Simulation summary

Co2NiTe4 (I4_1/amd), neutral native Ni interstitial, 28-atom supercell by r²SCAN+rVV10 => density of states within about 0.4 eV of the Fermi energy 0.397 states/eV per atom
Al6La2Zn3 (P31m), Hf atom occupying a La lattice site, 1 out of 6 by GGA-PBEsol => density of states within about 0.4 eV of the Fermi energy 0.280 states/eV per atom
In5Pt (Fmmm), Zn atom occupying an In lattice site (site 2 of 3), 1 out of 20 by AM05 => density of states within about 0.4 eV of the Fermi energy 0.272 states/eV per atom
L21 GaRu2V, neutral vanadium-on-Ga antisite defect, 32-atom supercell by GGA-PBEsol => density of states within about 0.4 eV of the Fermi energy 0.446 states/eV per atom
Co5Ir3 (I4/mmm), Fe atom occupying a Co lattice site (next to 8 Co and 4 Ir), 1 out of 20 by r²SCAN+rVV10 => density of states within about 0.4 eV of the Fermi energy 1.018 states/eV per atom, degree of spin polarisation around EF -38.67 %, net magnetic moment of the simulation cell (spin only) 50.01 Bohr magnetons, maximum site-projected spin moment 3.193 Bohr magnetons
CaCoGa4 (Cmcm) by GGA-PBEsol => density of states within about 0.4 eV of the Fermi energy 0.508 states/eV per atom, Hill-averaged shear modulus GH 44.41 GPa, polycrystalline Young's modulus (Hill) 111.9 GPa, Poisson's ratio (Voigt–Reuss–Hill average) 0.260
TaSn2 (P3112), neutral Ta-on-Sn antisite, 27-atom cell by HSE => density of states within about 0.4 eV of the Fermi energy 0.346 states/eV per atom
Au4Ca2Ga3Sn (P-4m2) by GGA-PBEsol (remark: doubtful: it relaxed to a cell whose proportions differ from the given one's by over 8%) => density of states within about 0.4 eV of the Fermi energy 0.408 states/eV per atom
CaCu11Si (P-1), neutral Cu vacancy (next to 1 Ca, 12 Cu and 1 Si), 26-atom supercell by r²SCAN+D4 => density of states within about 0.4 eV of the Fermi energy 0.310 states/eV per atom
Ga2In2Mg7 (C2/m) by GGA-PBEsol => density of states within about 0.4 eV of the Fermi energy 0.358 states/eV per atom
AlCu4Sc (F-43m) by SOGGA => density of states within about 0.4 eV of the Fermi energy 0.278 states/eV per atom
Ba2Sr7 (P-3m1) by LDA => density of states within about 0.4 eV of the Fermi energy 1.092 states/eV per atom